Calculated properties

Within r2SCAN on HSE06 geometries, the Mn_{Zr} defect in m-ZrO2 (charge -2, spin 5/2, about C1 symmetry, nucleus: Zr with 7 O at 1.97 to 2.33 Å, 3.85 Å from the atom with the most spin) (remark: not checked against measurements) is found to have an e²qQ/h (⁹¹Zr) of -21.7 MHz.